Formula & Space group & Theory & Remark & Result \\
\hline
ordered Na₀.₇₅Li₀.₂₅H & Pm-3m & DFT-LDA & - & ⟨ε∞⟩ 3.498 \\
NaPb2ReO6 & Fm-3m & DFT (PBEsol) & - & ⟨ε∞⟩ 7.262; long-wavelength refractive index n∞ averaged over polarisation directions 2.695; linear birefringence (e-ray index minus o-ray index) 0.000 \\
BaSrZrTiO₆ & F-43m & DFT (PBE) & - & ⟨ε∞⟩ 5.473; long-wavelength refractive index n∞ averaged over polarisation directions 2.340; linear birefringence (e-ray index minus o-ray index) 0.000 \\
BaSrZnTeO6 & F-43m & DFT (PBEsol) & doubtful & ⟨ε∞⟩ 4.691; long-wavelength refractive index n∞ averaged over polarisation directions 2.166 \\